Simulation summary

Formula; Method; Segregation energy from the bulk [eV]; Shift of the electron barrier [eV]
B substituting for Si in atomic layer 1 of the interface between amorphous Ti0.50Si0.50 and Si (site 3, coordinated by 4 Ti and 2 Si, sample 7); HSE06 (VASP, unrelaxed, k points: 2); -0.69; 0.110